Simulation summary

According to optB88-vdW//rev-vdW-DF2, the surface reaction CCH2CH2C(ads) + O(ads) → CCH2CHC(ads) + OH(ads) on Ir(111) (remark: not checked against measurements) has a ΔE_rxn (species adsorbed separately) of 0.60 eV.
According to r2SCAN meta-GGA, substitutional Cu on the La site in hexagonal La2O3 (energetically preferred configuration in each charge state) (remark: the supercell may bias an open shell's anisotropy; not checked against measurements) has a dE_f/dε_∥ ((001) biaxial strain, tension positive, charge state -1, E_F = E_VBM) of -71 meV/%, a lowest slope of formation energy vs. tensile strain among defect orientations, uniaxial stress along [100], charge -1, Fermi level at the valence band maximum of -49 meV/% and a formation energy change per unit tensile strain under [100] uniaxial stress, highest value over orientations, q = -1, E_F at the valence band maximum of 4 meV/%.
At the scalar-relativistic r2SCAN level, a pair of neutral H and Ag atoms in vacuum (energetically most favorable electronic state identified) shows a highest occupied molecular orbital (HOMO) energy at r = 1.2 Å of -5.91 eV and a highest occupied molecular orbital (HOMO) energy at r = 1.3 Å of -5.92 eV.
At the DLPNO-CCSD(T)/CBS//B3LYP-D4 plus ωB97M-V/SMD solvation with no outer waters and a literature proton hydration energy level, the ionization equilibrium [WO2(C2H3O2)(OH)2(H2O)]⁻ ⇌ H⁺ + [WO2(C2H3O2)(OH)3]²⁻ in water (ligand, in any protonation state: acetate) (remark: the same calculation in ωB97M-V/SMD missed its lab check; the method's mean absolute error on like measurements is 4.4 log units) shows a pKa value at 25 °C of 12.9.